Computed values

CuGa2AsTe2, (100) film, about 10 Å thick (on the ordered crystal's own axes) / HSE06 hybrid DFT / E$_{vac}$ − E$_{CBM}$: 4.0 eV
IrRh2NiAl4 [R-3m], (10-10) surface, 4.8 Å film / HSE06 hybrid DFT / DOS near E$_{F}$ (about ±0.2 eV): 0.342 states/eV per atom
Cu$_{2}$SnS$_{2}$Se [Cmc2$_{1}$, orthorhombic], (110) slab, 11.6 Å film / HLE17 / ionization energy: 6.3 eV
BaY$_{2}$NiO$_{5}$ [Immm, orthorhombic] / GGA-PBEsol (remark: not the ground state; doubtful) / formation energy from the elements: -2.8 eV/atom
IrGa2 [P-62m], (10-10) surface, 6.1 Å film / HSE06 hybrid DFT (remark: doubtful: it includes the strain energy of another functional's geometry) / specific surface energy: 1.5 J m-2
ZrWMo2S8 [P3m1], La substituting for Zr, 1 in 4 / r²SCAN+rVV10 / a: 3.267 Å / lattice constant c: 25.05 Å / volume change per atom: 1.070 %
Mg$_{2}$WPd$_{9}$ [P4/mmm, tetragonal], neutral vacant magnesium site, 48-atom cell, from the pure elements / HSE06 hybrid DFT (remark: doubtful: it includes the strain energy of another functional's geometry) / formation energy E$_{f}$: 3.7 eV
aluminum diboride [P6/mmm, hexagonal], (10$\bar{1}$1) slab, 14.2 Å film / r2SCAN meta-GGA / DOS near E$_{F}$ (about ±0.2 eV): 0.079 states/eV per atom